First-principles data

[r2SCAN meta-GGA] a-InGaZnO4, In atom (bonded to 5 O; 3.93 Å from the defect) at interstitial H (charge +1; as a hydroxyl; nearest metals Ga at 2.3 Å, Zn at 2.4 Å, Zn at 2.6 Å, In at 2.8 Å and In at 2.8 Å) (remark: not checked against measurements; a learned potential made the glass; includes a lasting rearrangement of the glass; without the cell's charged background, about 0.2 eV higher per unit of positive charge; with the core hole its sign may differ): initial-state ΔBE(In 1s) vs. the In mean in the defect-free film = 0.07 eV, In 1s BE shift (initial state only, same atom, defective minus pristine) = -0.20 eV